PET-MAD (on structures that it relaxed, not DFT) run on CoNi₃B₄(211) surface (Amm2, No. 38) finished: activation energy for dissociative chemisorption of H₂O(g) (ML potential energies and geometries) = 0.30 eV, MLIP activation barrier E_a for dissociation of adsorbed H₂O at MLIP-optimized geometries = 0.79 eV
PET-MAD (on structures that it relaxed, not DFT) run on Ni2P (Pnma), (210) surface finished: activation energy for dissociative chemisorption of H₂O(g) (ML potential energies and geometries) = 0.83 eV, MLIP activation barrier E_a for dissociation of adsorbed H₂O at MLIP-optimized geometries = 1.23 eV
PET-MAD (on structures that it relaxed, not DFT) run on Au2Bi (Fd-3m), (111) surface finished: activation energy for dissociative chemisorption of H₂O(g) (ML potential energies and geometries) = 1.27 eV, MLIP activation barrier E_a for dissociation of adsorbed H₂O at MLIP-optimized geometries = 1.51 eV